DFT results

According to M05, Cu substituting for Zn in zinc peroxide (ZnO2) (space group Pa-3, no. 205) (1 in 16) has a net spin moment of the cell of 1 μB and a largest spin moment on one atom of 0.742 μB.

According to HSE06, the (100) surface of BaCuCrAs2 (space group I-4m2) (6.1 Å film) (remark: doubtful: the cells may differ in a second way, such as a distortion that only some of them made, so their differences needn't come from the stated change) has a net moment of 0.59 μB/atom.

At the LDA level, Re substituting for Sc in thortveitite (scandium disilicate) (space group C2/m, no. 12) (1 in 8) shows a net spin moment of the cell of 2 μB and a largest spin moment on one atom of 1.648 μB.

According to HSE06, a (110)-oriented surface of Hf5Mn4Ga (space group P4/mmm, no. 123) (4.5 Å film) has a calculated band gap of 0.00 eV.

According to PET-MAD-S 1.6 (machine-learned potential), the (10-10) surface of La3In2Ge (space group P-3m1) (14.0 Å film) has a surface energy of 0.92 J/m2.

At the PBEsol level, ordered SrTe0.75Se1.25 (space group P1, no. 1) shows a shear modulus (Hill average) of 14.21 GPa, a Young's modulus (Hill average) of 37.75 GPa, a highest zone-centre vibration of the computed cell of 204.8 cm⁻¹, an energy of mixing from SrSe2 and SrTe2 in the C2/c structure of 17.09 meV/atom, a Poisson's ratio (Hill average) of 0.328 and a longitudinal speed of sound in a polycrystal of 3.304 km/s.

According to HSE06, Br substituting for I in SrAcO2I (space group I4mm, no. 107) (1 in 5) (remark: doubtful: it includes the strain energy of another functional's geometry) has a substitution energy of -0.35 eV.

At the HSE06 level, a neutral Al vacancy (site 1 of 2) in MgAl4O7 (space group C2/c) (48-atom cell) shows a calculated widest gap near the Fermi level of 3.302 eV, a calculated gap between filled and empty levels of 2.146 eV, a net spin moment of the cell of 3 μB and a largest spin moment on one atom of 0.808 μB.